Calculated properties

Compound, Symmetry, Functional, Result
KTaS3, No. 186, r2SCAN+rVV10, density 4.24 g/cm³; energy above competing phases 20 meV/atom; cohesive energy 4.97 eV/atom
RbPbIO6, P6322, r2SCAN+rVV10, density 5.42 g/cm³; energy above competing phases 46 meV/atom; cohesive energy 3.39 eV/atom
Mn3Cr2Se6, No. 12, r2SCAN meta-GGA, density 5.52 g/cm³; cohesive energy 3.74 eV/atom
LiHfIrSn, No. 216, r2SCAN meta-GGA, density 12.43 g/cm³; cohesive energy 5.39 eV/atom
LaZnPO, No. 129, DFT (PBE), density 5.69 g/cm³; energy above competing phases 7 meV/atom; cohesive energy 4.87 eV/atom
TiTaB4, No. 166, r2SCAN meta-GGA, density 8.26 g/cm³; energy above competing phases 27 meV/atom; cohesive energy 7.15 eV/atom; states at Fermi level 0.11 per eV per atom
P2Se3, C2, optB86b-vdW, density 3.97 g/cm³; energy above competing phases 13 meV/atom
Rb2Ag2HfS4, C222, r2SCAN+rVV10, density 4.77 g/cm³; energy above competing phases 14 meV/atom; cohesive energy 4.19 eV/atom